DFT results

LAK run on Au (Fm-3m) finished: second-order elastic constant C44 = 16.40 GPa, Poisson's ratio (Hill) = 0.443, speed of sound (longitudinal, polycrystalline) = 2.619 km/s, transverse sound velocity v_t of the polycrystalline aggregate = 0.838 km/s, Debye temperature from elastic wave velocities = 106.0 K [experimental value: C44 = 42 GPa (fcc), Poisson's ratio = 0.42 (fcc, as drawn), longitudinal speed of sound = 3240 m/s (293 K, hard drawn), transverse speed of sound = 1.194 km/s, Debye temperature = 170 K (approximate)]
DFT (PBEsol) run on yttrium scandium aluminum nitride YScAl₂N₄ (Pmm2) finished: hole effective mass (harmonic mean over directions) = 0.419 m0
PBE+D3(BJ) run on cadmium iodide CdI₂, 2D sheet finished: electron band mass = 0.70 m0
DFT (PBE) run on SnZnCSe (I2₁2₁2₁), [010] axis strained uniaxially by -1.5% finished: volume per atom = 19.8 Å³/atom
DFT (PBE) run on MnPd₂ intermetallic (Pnma) finished: computed E_g = 0.00 eV
Stillinger-Weber (force field) run on wurtzite ZnS (P63mc), -0.5% biaxial strain in the (0001) plane finished: E_strain = 0.355 meV atom⁻¹, average in-plane stress (tensile positive) = -0.571 GPa
AM05 run on vanadium iron germanide V₆FeGe (Pm3̄) finished: formation enthalpy = -0.29 eV per atom
hybrid DFT (HSE06) run on BiSb₃Se₆, 2D sheet finished: computed lowest direct band-gap energy E_dir = 1.857 eV
DFT (LDA) run on lead zirconium fluoride Pb₃ZrF₁₀ (Pmmm) finished: computed lowest direct band-gap energy E_dir = 3.287 eV
DFT (PBE) run on GaInPAs (Cm), (001)-plane biaxial strain: -2.25% finished: length of lattice vector a = 13.39 Å, unit-cell parameter b = 4.033 Å, lattice parameter c = 7.285 Å, crystallographic density D_x = 4.963 g cm⁻³, mean nearest-neighbor separation = 2.448 Å, shortest As–neighbor distance in the first coordination shell = 2.447 Å
DFT (r2SCAN) run on titanium nitride Ti₈N₅ (P4̄m2) finished: volume per atom = 11.6 Å³/atom
RPBE run on SrCaTiO4 (I4mm), -3% biaxial strain in the (001) plane finished: computed E_g = 2.13 eV
DFT (LDA) run on zirconium chloride ZrCl₂, 2D sheet finished: conduction band minimum below the vacuum level = 4.12 eV
RPBE run on tungsten molybdenum silicide WMoSi₄ (P2) (remark: doubtful: it includes the strain energy of another functional's geometry) finished: formation enthalpy = -0.33 eV per atom
DFT (PBEsol) run on SiGe₅N₈ (Cc), -2.4% biaxial (001) strain at constant perpendicular cell length (remark: doubtful) finished: hole effective mass (harmonic mean over directions) = 1.644 m0
PET-MAD-S 1.6 (machine-learned potential) run on Zn₅SSe₂Te₂ (R3m), [112̄0] axis strained uniaxially by +1.2% finished: volume per atom = 24.5 Å³/atom